SCAN+rVV10 run on triclinic C14H12F12I2N2 in P-1, at 6 GPa finished: theoretical energy gap = 3.97 eV